formula & functional & formation energy relative to the binaries [meV atom⁻¹] \\
\hline
Al$_2$GaInP$_4$ with a dopant density of 3 × 10¹⁶ cm⁻³ over a thickness of 0.5 µm & DFT-PBEsol & 14.7 \\
20-micrometer layer of the 2H polytype of AlGaN$_2$ with 1.2 × 10¹⁶ dopant atoms/cm³ & DFT-PBEsol & 7.9 \\
1.15-micrometre layer of GaAs containing 1 × 10¹⁵ dopant atoms per cubic centimetre & DFT-PBEsol & 0.0 \\
0.5-micrometre layer of Ga$_4$As$_3$P containing 1 × 10¹⁵ dopant atoms per cubic centimetre & DFT-PBEsol & 6.2 \\
10 µm, 3.5×10¹⁵ cm⁻³ doped 2H-BP drift layer & DFT-PBEsol & 7.2 \\
8 µm of 2H-Ga3InN4, doped to 2e15 cm⁻³ & DFT-PBEsol & 42.6 \\
1.1-micrometre layer of Al$_3$GaAs$_4$ containing 1 × 10¹⁵ dopant atoms per cubic centimetre & DFT-PBEsol & 3.2 \\
+1%-strained AlIn$_3$Sb$_4$ & DFT-PBEsol & 4.7 \\
1.5-micrometre layer of GeSi containing 1 × 10¹⁵ dopant atoms per cubic centimetre & DFT-PBEsol & 14.4 \\
+2%-strained InAs & DFT-PBEsol & 0.0 \\
2H-C drift layer with a thickness of 20 µm and a doping concentration of 2.8×10¹⁶ cm⁻³ & DFT-PBEsol & 22.8 \\
+0.6%-strained In$_2$AsP & DFT-PBEsol & 5.9 \\